According to PET-OMAD-S (machine-learned potential), Sc3HgGa2 (space group P4/mmm, No. 123) has a heat of formation of -0.61 eV atom⁻¹. According to LDA, chalcopyrite-type NaPN2 has an average electron effective mass of 0.84 m₀. According to r2SCAN, hexagonal close-packed Pt (remark: without LO-TO splitting) has an ω_max(Γ) of 173 cm-1. At the r2SCAN level, ordered In0.6Ga0.4P (space group R3m, No. 160) shows an average electron effective mass of 0.10 m₀. At the PBEsol+SOC level, Hf4CoZn (space group P4/mmm, No. 123) shows a DOS within ~0.4 eV of E_F of 0.772 states/eV per atom. At the HSE06+D3 level, InBr2Cl (space group C2, No. 5) shows a computed E_gap of 4.02 eV. At the PET-OMat-S (machine-learned potential) level, BeTe (space group F-43m, No. 216) (ε_[110] = -2.25%, uniaxial) shows a cell volume per atom of 22.4 Å3/atom. According to PET-OMAD-S (machine-learned potential), ordered Si0.1Ge0.9 (space group I-4m2, No. 119) has a minimum optical phonon frequency ω_min at the Γ point (imaginary modes negative) of 59.99 cm-1. At the HISS level, BaScSn (space group P4/nmm, No. 129) (remark: without LO-TO splitting) shows an ω_max(Γ) of 213 cm-1. At the PBEsol level, CGe3Si (space group Imm2, No. 44) shows a heat of formation of 0.44 eV atom⁻¹. According to r2SCAN, LiTe2S (space group Cm, No. 8) has a density of 4.583 g cm⁻³, a mean nearest-neighbour distance of 2.491 Å, a unit cell dimension a of 8.412 Å, a lattice parameter b of 3.776 Å, a unit-cell edge length c of 7.122 Å and a conventional-cell β of 109.6 deg. At the PET-OMat-S (machine-learned potential) level, RuNiZnGa (space group F-43m, No. 216) shows a heat of formation of -0.24 eV atom⁻¹.